Q: What does HSE06 hybrid DFT give for a two-dimensional (2D) nanosheet of vanadium(IV) telluride (remark: doubtful: this k-mesh is coarse for a metal)?
A: The work function is 5.28 eV.

Task: estimate the SevenNet-0 (machine-learned potential) result for a two-dimensional (2D) nanosheet of ZrSSe (remark: without LO-TO splitting).
Answer: highest zone-center phonon frequency 310 cm-1

Task: estimate the SCAN result for CsPbI2Br perovskite (P4/mmm).
Answer: formation energy -1.36 eV/atom

Q: What does r2SCAN meta-GGA give for ScAsO4 (I-4)?
A: The bulk modulus is 9 GPa.